First-principles data

MgSc$_2$Ge$_2$(100) surface (P4/mbm, No. 127), thickness t = 13.9 Å | PBEsol | work function Φ 3.34 eV
La8Ge5Bi (I-4), neutral Ge vacancy (site 1 of 2), 28-atom cell | HSE12+SOC | density of states N(E) averaged over approximately E$_F$ ± 0.4 eV 0.619 states/eV per atom